First-principles data

## trigonal C$_{2}$Sb$_{2}$Ti$_{3}$V [P3m1, trigonal]
DFT (PBEsol) results
elastic modulus C$_{33}$: 264.3 GPa
elastic modulus C$_{44}$: 107.8 GPa
Poisson's ratio (Voigt–Reuss–Hill average): 0.284
longitudinal acoustic velocity (polycrystalline average): 6.225 km s⁻¹
shear sound speed (polycrystalline): 3.418 km s⁻¹
Debye characteristic temperature from elastic data: 468.8 K

## KNa2LaI6 [R3]
PBE0 results
calculated band-gap energy: 5.29 eV